hybrid DFT (HSE06) predicts that Al2OSe2 (P-3m1) has a calculated lowest direct bandgap of 4.46 eV, a mass density of 3.16 g/cm^3 and a decomposition energy (negative if stable) of 76 meV atom⁻¹. r²SCAN+rVV10 gives the (10-13) surface of MoSe2 (P31m) (remark: perhaps lowered by a distortion) a specific surface energy of 0.4 J/m². DFT (r2SCAN) predicts that RuIr2ZnGa2Ge2 (Pnn2) has a ΔHf of -0.4 eV atom⁻¹. HSE06+D3 gives ordered W0.25Mo0.75S2 (Pmmn) a calculated band gap Eg of 1.2 eV. DFT (r2SCAN) gives GeBrF (Pna21) a volume per atom of 25 Å³ per atom. Boltzmann equation in r²SCAN gives CaGeO3 perovskite (Pnma) a wave-like tunneling fraction of the lattice thermal conductivity at 300 K from the Boltzmann transport equation with r2SCAN of 9.28 %, a ratio of κL in the most conductive direction to that in the least conductive at 300 K (Boltzmann transport, r²SCAN) of 1.11, a r2SCAN phonon thermal conductivity κph in the direction of poorest heat conduction at 300 K of 8.40 W/mK, a ⟨Γ/ω⟩ (phonon BTE, r2SCAN, 300 K) of 2.06 % and a Tr(κL)/3 at 300 K from DFT (r2SCAN) and the Boltzmann transport equation of 8.84 W/mK. DFT (r2SCAN) predicts that the lanthanum niobium oxide LaNb2O6 (Pnma) (remark: the magnetic order is undecided) has a net spin moment of 0.0 μB per atom. r²SCAN+rVV10 predicts that ordered Hg0.5Cd0.5S (I-42d) has a ΔHf of -0.5 eV atom⁻¹.